Calculated properties

| compound | symmetry | system | method | computed energy gap [eV] |
|---|---|---|---|---|
| BaMg2P2 | P-3m1 | -1.2% biaxial strain in the (10-10) plane | HSE06@PBE | 1.75 |
| Al2 As1 N1 | P4/mmm, tetragonal | ε_[100] = -3%, uniaxial | r2SCAN | 0.00 |